Calculated properties

Formula & Symmetry & System & Functional & Remark & Result \\
\hline
OsAl & Pm$\bar{3}$m & vacancy–nitrogen defect pair (V$_{\mathrm{Os}}$–N$_{\mathrm{i}}$) & LAK + defect scattering theory & not checked against measurements; spin-orbit coupling would change it & residual resistivity per atomic percent in the dilute limit 11.5 μΩ cm per at.% \\
nickel disilicide & Fm$\bar{3}$m & vacancy–titanium defect pair (V$_{\mathrm{Ni}}$–Ti$_{\mathrm{i}}$), in a hole beside the vacant site & r2SCAN + defect scattering theory & not checked against measurements; the real crystal may never be dilute in its defects & residual resistivity per atomic percent in the dilute limit 22.3 μΩ cm per at.% \\
Al$_3$Hf & I4/mmm & vacancy–nitrogen defect pair (V$_{\mathrm{Al}}$–N$_{\mathrm{i}}$), vacancy on the 4d Al site, in a hole beside the vacant site, D022 structure & PBEsol + defect scattering theory & not checked against measurements & direction-averaged residual resistivity per atomic percent in the dilute limit 25.6 μΩ cm per at.% \\
Al$_5$W & P6$_3$22 & vacancy–carbon defect pair (V$_{\mathrm{Al}}$–C$_{\mathrm{i}}$), V_Al on the 2b site & r2SCAN + defect scattering theory & not checked against measurements; only the initial slope, as a whole at.% may add far less & direction-averaged residual resistivity per atomic percent in the dilute limit 35.9 μΩ cm per at.%; residual resistivity increase per at.% of defects along [100], dilute limit 32.3 μΩ cm per at.%; out-of-plane (c-axis) residual resistivity per at.%, dilute limit 43.1 μΩ cm per at.% \\
gold dialuminide & Fm$\bar{3}$m & O at a vacancy of Au near Au on Al's site & r2SCAN + defect scattering theory & not checked against measurements; spin-orbit coupling would change it & residual resistivity per atomic percent in the dilute limit 19.1 μΩ cm per at.% \\
CoSi2 & Fm-3m & added Pt atom, having taken the site of one Co, which it pushed off & RPBE + defect scattering theory & not checked against measurements; less reliable, as a host atom has left its site; probably only metastable against splitting into two defects & residual resistivity per atomic percent in the dilute limit 9.14 μΩ cm per at.% \\
Ni$_5$Al$_3$ & Cmmm & O at a vacancy of Ni near Ni on Al's site, replacing one 4j Al atom, with the a axis shorter than b & LAK + defect scattering theory & not checked against measurements; probably only metastable against splitting into two defects & direction-averaged residual resistivity per atomic percent in the dilute limit 43.3 μΩ cm per at.% \\
platinum monosilicide & Pnma & N at a vacancy of Pt near Pt on Si's site & RPBE + defect scattering theory & not checked against measurements; the crystal distorts easily, so it may depend on the cell; may depend on the cell's size & direction-averaged residual resistivity per atomic percent in the dilute limit 61.4 μΩ cm per at.% \\
ruthenium monoaluminide & Pm$\bar{3}$m & vacancy–nitrogen defect pair (V$_{\mathrm{Ru}}$–N$_{\mathrm{i}}$) & RPBE + defect scattering theory & not checked against measurements & residual resistivity per atomic percent in the dilute limit 10.2 μΩ cm per at.% \\